Calculated properties

SiF3 adsorbed on α-cristobalite SiO2(101) with 4.9 single silanols per nm², coverage 0.61 per nm², reacted: its Si on 1 O, H came loose from the slab, and in the surface 2 O-H bonds opened and 1 O-H bond formed
functional: HSE06-D3//r2SCAN+rVV10
remark: the same calculation in r2SCAN+rVV10 missed its lab check; other products may be lower
reactive adsorption energy from the gas (negative if exothermic): -1.07 eV

InMe3 adsorbed on Si0.5Ge0.5(100)-(2×1), with one Cl on each dimer atom, coverage 0.82 per nm², reacted: split into InCH3Cl (with Cl from the surface, on Si) and C2H6 (unbound), 2 In-C bonds opened and 1 C-C bond formed
functional: RPBE-D3//r2SCAN+rVV10
remark: not checked against measurements; one random arrangement of the alloy; other products may be lower
reactive adsorption energy from the gas (negative if exothermic): -1.75 eV

NF3 on a Si(100)-(2×1) slab whose dimers each hold one OH and one H, with all OH on the same side of the row, coverage 0.85 per nm², reacted: split into N (on Si) and 3 × F (on Si), 3 F-N bonds opened
functional: rev-vdW-DF2//r2SCAN+rVV10
remark: not checked against measurements; other products may be lower
reactive adsorption energy from the gas (negative if exothermic): -9.83 eV

ZrCp(NMe2)3 adsorbed on bare Ti(0001), coverage 0.84 per nm², reacted: split into ZrC9H15N2 (on Ti), 4 × H (on Ti) and C2H4N (on Ti), 1 Zr-N and 4 C-H bonds opened
functional: rev-vdW-DF2
remark: the same calculation in r2SCAN+rVV10 missed its lab check; the program warned about an electronic state; other products may be lower
reactive adsorption energy from the gas (negative if exothermic): -9.52 eV